| Formula | Case | Functional | Remark | Average ICOHP of the H-Si bonds for added H coordinated to 1 Si [eV] | Mean H-Si bond order (ICOBI) for added H bonded to 1 Si |
|---|---|---|---|---|---|
| rearranged clean β-Si3N4(0001) + 2.7 H(ads) per nm² | lateral cell area of 1.50 nm² | r²SCAN+rVV10 | from a provisional projection | -6.55 | 0.89 |